CaGaN (#129); r2SCAN+rVV10; net magnetic moment μ 0.0 μB per atom
HfZr2I2Br4 (#8); rev-vdW-DF2; net magnetic moment μ 0.0 μB per atom
BaVO3F (#62); r2SCAN; net magnetic moment μ 0.0 μB per atom
In2SiS4 (#23); r2SCAN+rVV10; net magnetic moment μ 0.0 μB per atom
potassium tetrabromoaluminate (KAlBr4) (#88); r2SCAN+rVV10; net magnetic moment μ 0.0 μB per atom
CsRb2Ag3Sb2 (#160); r2SCAN+rVV10; net magnetic moment μ 0.0 μB per atom
MoZnGa2 (#139); r2SCAN; net magnetic moment μ 0.0 μB per atom
BaRuB (P4/nmm); PBEsol; net magnetic moment μ 0.2 μB per atom
K4HCl2 (R-3m); r2SCAN+rVV10; net magnetic moment μ 0.0 μB per atom
Na3AuPo2 (#167); r2SCAN+rVV10; net magnetic moment μ 0.0 μB per atom
niobium germanium carbide MAX phase (#194); r2SCAN; net magnetic moment μ 0.0 μB per atom
SrIn3Sn2 (#65); r2SCAN; net magnetic moment μ 0.0 μB per atom